1. MnSnNi$_{6}$ (Fm-3m): LDA (remark: doubtful: it includes the strain energy of another functional's geometry) ΔE$_{mix}$ vs. Pm-3m MnNi$_{3}$ and Pm-3m SnNi$_{3}$ 46.76 meV/atom